Calculated properties

Li₆SiS₄I₂ (P2₁, monoclinic) | HSE06 | theoretical lowest direct bandgap: 4.91 eV
BaBeSi₂O₆ (P2₁, monoclinic) | HSE06 | theoretical lowest direct bandgap: 7.22 eV